Calculated properties

crystal; symmetry; case; functional; remark; result; lab value
Mo5N8V3; No. 164; S_N center (next to 3 Mo and 3 V), sublattice concentration 1/16; hybrid DFT (HSE06); -; DOS within ~0.4 eV of EF 0.327 states/eV per atom; -
TiPtCu4; F-43m; -; DFT (LDA); -; DOS within ~0.4 eV of EF 0.485 states/eV per atom; -
Cu4Sc3Y; No. 123; Ti_Sc center (site 1 of 3), sublattice concentration 1/12; r2SCAN+SOC; doubtful: it includes the strain energy of another functional's geometry; energy of substitution 0.64 eV; -
AgAl5; P-3m1; -; EAM (force field); -; wavenumber of the lowest-lying optical phonon at the Brillouin zone centre (negative if imaginary) 50.19 cm-1; -
AgAuIn4Yb2; No. 38; -; DFT-PBEsol; -; "arithmetic mean of the Voigt and Reuss shear moduli 33.37 GPa; Young's modulus E in the Hill approximation 85.95 GPa; highest Γ-point phonon frequency of the simulation cell 157.1 cm-1; ΔH_mix relative to YbAuIn2 (Cmcm) and YbAgIn2 (Cmcm) 2.509 meV/atom; νH 0.288; polycrystalline longitudinal elastic wave velocity vl 3.322 km s⁻¹"; -
HfSe2Te4Zr2; No. 8; -; DFT (LDA); -; DOS within ~0.4 eV of EF 0.292 states/eV per atom; -
ZrPtGa; P-62m; -; DFT (r2SCAN); -; formation energy per atom -1.08 eV/atom; -
IrNb2PdSi2; No. 26; Zn_Si center (site 1 of 2), sublattice concentration 1/8; DFT (r2SCAN); -; DOS within ~0.4 eV of EF 0.427 states/eV per atom; -
Y4SnSbSe2; P2/m; -; rVV10; -; DOS within ~0.4 eV of EF 0.309 states/eV per atom; -
CuFe2Hf3; No. 123; (110) slab, 8.7-Å-thick slab; DFT-PBEsol; -; surface energy σ 2.08 J/m²; -
HfN6Ta5; No. 164; neutral V_N center (site 1 of 3), supercell of 48 atoms; DFT (r2SCAN); -; "avg. 1NN radial relaxation around the defect (+ outward, − inward) 0.046 angstrom; displacement d_max of the most displaced host atom 0.051 angstrom"; -
Fe2CoGe; F-43m; Be substituting for Co, 1 in 8; SevenNet-l3i5 (machine-learned potential); -; energy of substitution 0.31 eV; -
NaBaBO3; C2/m; N substituting for O (site 1 of 2), 1 in 24; TM; -; "net μ_spin per cell 1.001 Bohr magnetons; highest spin magnetic moment among all atomic sites 0.539 Bohr magnetons"; -
AuLa8Zn2; No. 12; (100) slab, 9.0-Å-thick slab; hybrid DFT (HSE06); -; theoretical bandgap energy 0.00 eV; -
La6SSn2Te3; No. 2; Hf_La center (next to 2 S, 1 Sn and 3 Te), sublattice concentration 1/18; BEEF-vdW; doubtful: it includes the strain energy of another functional's geometry; energy of substitution 3.00 eV; -
Al2GeLa2O10Si; No. 5; -; DFT (r2SCAN); doubtful; hole effective mass (harmonic mean over directions) 3.299 m_0; -
Mo6TaW5; No. 71; (001) slab, 20.1-Å-thick slab; vdW-DF3-opt2; doubtful; DOS within ~0.2 eV of EF 0.615 states/eV per atom; -
Ag2Al7Mg3; No. 166; neutral Al_Ag center, 48 atoms per supercell, pure elements as reference; DFT-PBEsol; -; ΔEf 0.68 eV; -
AlFeO4; No. 109; (110) slab, 8.7-Å-thick slab; DFT-PBEsol; not the ground state; net magnetic moment μ 0.50 μB per atom; -
B6Ba; No. 221; La_Ba center, sublattice concentration 1/4; DFT (r2SCAN); -; theoretical HOMO-LUMO energy gap ΔEHL 0.000 eV; -
La2CoMnO6; P21/c; (010) surface, 10.8 Å film; hybrid DFT (HSE06); -; surface energy σ 1.23 J/m²; -
TiGe3O8; P2/m; neutral O vacancy (site 1 of 4), 48-atom cell; hybrid DFT (HSE06); -; "avg. 1NN radial relaxation around the defect (+ outward, − inward) 0.012 angstrom; displacement d_max of the most displaced host atom 0.192 angstrom"; -
YAlO3; Pnma; -; rMS-RPBEl; doubtful: it includes the strain energy of another functional's geometry; formation energy per atom -3.21 eV/atom; formation enthalpy = -1813.4 kJ/mol (perovskite, 298 K)
CrRh3; P-6m2; Cu substituting for Rh (next to 3 Cr and 9 Rh), 1 in 27; r2SCAN-L; -; DOS within ~0.4 eV of EF 1.149 states/eV per atom; -
Pt2CuAl; P4/mmm; Au substituting for Cu, 1 in 8; r2SCAN+rVV10; -; DOS within ~0.4 eV of EF 0.202 states/eV per atom; -
Au3InBiSb; Amm2; -; hybrid DFT (HSE06); -; DOS within ~0.4 eV of EF 0.310 states/eV per atom; -
CuGe2Hf2; No. 12; (001) slab, 8.6-Å-thick slab; TASK; -; E_vac − EF 3.43 eV; -
Po3Ra2Sr; No. 164; (10-10) slab, 8.7-Å-thick slab; TM; -; CBM depth below vacuum 3.07 eV; -
GaMg2; No. 189; (10-10) slab, 20.1-Å-thick slab; DFT-PBEsol; -; surface energy σ 0.82 J/m²; -
Co4Mn; No. 87; (110) slab, 11.6-Å-thick slab; DFT (LDA); -; net magnetic moment μ 1.84 μB per atom; -
Br5K2Li3; No. 12; (010) slab, 8.4-Å-thick slab; DFT-PBEsol; -; CBM depth below vacuum 2.00 eV; -
AlIr2Mo; No. 123; (110) slab, 8.0-Å-thick slab; r2SCAN+SOC; -; DOS within ~0.2 eV of EF 0.655 states/eV per atom; -